Simulation summary

At the r2SCAN level, Y2NiAuGa4 in Amm2 shows a permittivity at 633 nm (ε1) of 2.2 and a permittivity at 633 nm (ε2) of 23.
According to r²SCAN shifted to the HSE06 gap, Ho(TeO3)Cl in Pnma has a refractive index at long wavelengths of 1.85, an electronic permittivity of 3.43, a refractive index at 589 nm of 1.89, a birefringence at long wavelengths of 0.088, a birefringence at 589 nm of 0.098 and a Abbe number of 34.